Calculated properties

compound, space group, case, functional, theoretical band-gap energy [eV], observed
LuS2, C2/m, -, MGGAC, 2.61, -
Sr2MnZnO2S2, Cm, -, DFT-HSE06, 3.19, -
ThSeF2, Pmmn, -, revM06, 5.10, -
CaSc2Pt3, P4/mmm, -, DFT-HSE06, 0.00, -
GaGe, Cmc21, -, DFT-HSE06, 0.00, -
ScHf3O2S2, P3m1, on the lattice of ScHf3C2S2, r2SCAN+SOC, 0.00, -
K2Rb2SeTe, R3m, -, RS-DDH, 3.68, -
K3RbBeP2, R3m, -, r2SCAN0, 2.66, -
Ca2ScC3, Immm, -, optB86b-vdW, 0.00, -
TiW2CN2, Cm, -, DFT-HSE06, 0.00, -
Cd2Hg2SSeTe2, Amm2, -, r2SCAN0, 1.43, -
Ag, -, -1% uniaxial strain along [110], HSE12s, 0.00, "unstrained Ag (Fm-3m): band gap 0 eV (a metal, no gap)"